{"compound": "bare wurtzite ZnO(10-10)", "system": "ordered monolayer of the thiol C11H24S (R-SH → RS* + H*, R = undecyl, H* on a surface anion)", "method": "optB88-vdW on rev-vdW-DF2 geometries", "remark": "this kind of calculation missed its lab check", "packing density with the lowest energy per molecule (out of 2.98, 3.98 and 4.47) [molecules/nm²]": 2.98}
{"compound": "a-InGaZnO (In:Ga:Zn = 3:2:1)", "system": "O atom (bonded to 2 In and 1 Ga; 3.06 Å from the defect) at interstitial H (charge -1; as H on metal; nearest metals In at 1.8 Å, Ga at 2.4 Å, Ga at 2.9 Å, In at 2.9 Å and Zn at 3.0 Å)", "method": "r²SCAN", "remark": "such values missed their lab check; a learned potential made the glass; usually not the lowest form at this charge", "quadrupole coupling C_Q of ¹⁷O [MHz]": 4.73, "field-gradient asymmetry η": 0.37}
{"compound": "the gas-phase protolysis In(CH3)Cl2 + HCl → InCl3 + CH4", "method": "CCSD(T)//ωB97X-D3(BJ)", "remark": "the same calculation in ωB97M-V missed its lab check on activation energies; its basis overbinds saddles with such heavy atoms, so the barrier is probably too low", "activation enthalpy at 298 K (from separated reactants, singlet path) [kJ/mol]": 56.3}
{"compound": "AlH3(N(CH3)3) adsorbed on Al/Ni-terminated NiAl(110) precovered with 3.0 Me-amd per nm²", "system": "1.64 nm² cell, Me-amd: N,N'-dimethylacetamidinate", "method": "RPBE//rev-vdW-DF2", "remark": "the same calculation in rev-vdW-DF2 missed its lab check on clean surfaces; the clean surface's cell may differ in width; it binds differently on the clean surface", "change in adsorption energy from the clean surface (positive if weaker) [eV]": 1.19}
{"compound": "niobium at the (11-23)[1-100] symmetric tilt grain boundary in hcp ruthenium", "system": "solute on the Ru site 0.6 Å away from the interface plane, boundary area of 0.83 nm² per solute atom", "method": "r²SCAN", "remark": "this method missed its lab check", "segregation energy from a substitutional site in bulk Ru (negative if bound) [eV]": -0.63}
{"compound": "vacancy-compensated Ca-doped wurtzite AlN (Ca on 6.25% of cation sites, vacancies on 2.08% of N sites)", "system": "fully relaxed, one Al45Ca3N47 SQS, uniform switching through the layered hexagonal (P6_3/mmc) structure", "method": "r²SCAN", "remark": "not checked against measurements", "switching barrier [meV per formula unit]": 196.3, "energy of the reversed state relative to the start, with the dopants left in place [meV per formula unit]": -3.8, "spontaneous polarization (half the charge switched along c) [μC/cm²]": 124.4}
{"compound": "cubic In2O3", "system": "N-for-O substitution adjacent to the H interstitial, net magnetization 0 μB (q = +2), 1 μB (q = +1), metastable geometry for q = +2", "method": "HSE", "remark": "one charge is never the lowest (negative U); a lower electronic state was found; one vibration describes it poorly; from an extrapolated curve; such values missed their lab check", "Huang Rhys factor (charge +1, from the geometry of charge +2)": 89}
{"compound": "Al7GaN8", "space_group": "Cm", "system": "Li-for-Ga substitution, alloy with ordered site occupancies", "method": "r²SCAN", "remark": "this charge state isn't settled", "Bader charge of the Li atom (defect charge +4) [e]": 0.85}